DFT results

Formula & Symmetry & System & Functional & Result \\
\hline
2H-TaS2 & - & under uniaxial strain of +3% in the [11-20] direction, other dimensions fixed & HSE06+D3(BJ) & D(E) averaged from about 0.2 eV below to about 0.2 eV above E_F 0.614 states/eV per atom; E(ε) − E(0) 10.62 meV/atom; uniaxial normal stress (compression negative) 6.280 GPa \\
PtPd2NiGe2 & P-4m2 & - & vdW-DF-cx & D(E) averaged from about 0.2 eV below to about 0.2 eV above E_F 0.201 states/eV per atom \\
TiRh2Al & P4/mmm & - & LDA (VWN)+SOC & D(E) averaged from about 0.2 eV below to about 0.2 eV above E_F 0.757 states/eV per atom; average Fermi velocity 3.002 10⁵ m/s \\
alpha-Sn & Fd-3m & +1% biaxial strain in the (110) plane & mBEEF & D(E) averaged from about 0.2 eV below to about 0.2 eV above E_F 0.053 states/eV per atom; E(ε) − E(0) 1.485 meV/atom; mean in-plane stress σ_∥ (positive = tensile) 0.656 GPa \\
La2InSn & P4/mmm & cell parameters taken from La2InGa & SCAN & D(E) averaged from about 0.2 eV below to about 0.2 eV above E_F 0.915 states/eV per atom; average Fermi velocity 3.597 10⁵ m/s \\
Ta3AlC & Cmcm & on the lattice of Ta3GaC & GGA-PBEsol & D(E) averaged from about 0.2 eV below to about 0.2 eV above E_F 0.386 states/eV per atom \\
ZrSnTe & P4/nmm & - & GGA-PBEsol & D(E) averaged from about 0.2 eV below to about 0.2 eV above E_F 0.262 states/eV per atom; Hill-averaged shear modulus G_H 59.67 GPa; Young's modulus E in the Hill approximation 147.6 GPa; C11 153.3 GPa; C12 76.30 GPa; C13 48.69 GPa \\
InB3P2As2 & Cm & - & PBEsol+D3(BJ) & D(E) averaged from about 0.2 eV below to about 0.2 eV above E_F 0.038 states/eV per atom \\